According to r2SCAN on r2SCAN+rVV10 geometries, an unsupported 6-cation-layer (100) slab cleaved from ferroelectric o-HfO<sub>2</sub> (Pca21) (polar axis c, 1×2 cell, bare, doped with 1 Si for Hf per 51 Å² cell, dopants in the outermost cation layer) (remark: not checked against measurements; the doped film is only metastable) has a Si dopant formation energy with α-cristobalite as the source and m-HfO<sub>2</sub> as the sink of 0.016 eV per Si and a doping-induced change in the vacuum level difference (dopant-side surface minus opposite surface) of -0.04 eV.